Calculated properties

r²SCAN run on In₄S₂Te₃Se (P1) (remark: without LO-TO splitting) finished: highest zone-center phonon = 337 cm-1
HSE run on Cs2SrSnTe4 (I-42m), on the lattice of Rb2SrSnTe4 finished: calculated smallest direct gap = 2.139 eV
MS1 run on In₂AlNAs₂ (I-4m2), -0.5% biaxial strain in the (001) plane finished: volume = 22 Å³/atom
LDA run on SrHfF₆ (Fm-3m), on the lattice of CaHfF6 finished: mean electronic relative permittivity = 1.969, long-wavelength refractive index (mean over directions) = 1.403, birefringence (extraordinary less ordinary index) = 0.000
r²SCAN run on CuAlSTe (Cc), +3% biaxial strain in the (001) plane, other dimensions held finished: energy relative to the unstrained cell = 17.25 meV/atom, mean in-plane stress, positive in tension = 3.829 GPa
HSE run on Cd₅STeSe₃ (P1) finished: volume = 29 Å³/atom
PET-OMat-S (machine-learned potential) run on SrCu₄P₂ (R-3m) finished: volume = 16 Å³/atom
MACE-MPA-0 (machine-learned potential) run on CsKS (R-3m) (remark: without LO-TO splitting) finished: highest zone-center phonon = 169 cm-1
LDA run on NbW₃CN₃ (Pmm2) finished: calculated band gap = 0.0 eV
PBEsol+DMFT run on VCrW (I4mm) finished: largest lasting moment of a d shell in the paramagnet = 0.103 μB, largest instantaneous moment of a d shell = 1.880 μB, mass enhancement of the quasiparticles = 1.148
GGA-PBEsol run on Ge3Si5 (I-42m) (remark: without LO-TO splitting) finished: highest zone-center phonon = 471 cm-1
GGA-PBEsol run on Ba₂PdCu (R3m) finished: density of states within about 0.2 eV of the Fermi level = 0.905 states/eV per atom, shear modulus (Hill average) = 7.42 GPa, Young's modulus (Hill average) = 19.73 GPa, elastic constant C11 = 48.30 GPa, elastic constant C12 = 22.41 GPa, elastic constant C13 = 6.96 GPa
GGA-PBEsol run on Mg₂PbSnS₄ (P2/m) finished: formation energy = -0.9 eV/atom
GGA-PBEsol run on InAl2P2As (P3m1) finished: hole mass (harmonic mean over directions) = 0.246 m_e, shear modulus (Hill average) = 38.24 GPa, Young's modulus (Hill average) = 98.01 GPa, elastic constant C11 = 133.2 GPa, elastic constant C12 = 49.46 GPa
GGA-PBEsol run on AgCu (R-3m), on the lattice of PtCu finished: density of states within about 0.2 eV of the Fermi level = 0.276 states/eV per atom, mean Fermi velocity = 12.28 10⁵ m/s, Drude plasma energy (mean over directions) = 9.125 eV, Drude plasma energy (in the basal plane) = 9.185 eV, Drude plasma energy (along c) = 9.004 eV, resistivity times mean free path, ρλ (mean over directions) = 7.378 10⁻¹⁶ Ω m²
r²SCAN run on Hf3TiP4 (P3m1), at 2.5 GPa finished: lowest optical phonon at the zone centre (negative if imaginary) = 90.07 cm⁻¹